First-principles data

LiAgPuS3 (P21/m) by DFT (r2SCAN) -> formation energy from the elements -1.3 eV atom⁻¹